DFT results

Within PBE, Sr₂TiNbO₆ (No. 123) is found to have a bulk modulus of 171 GPa.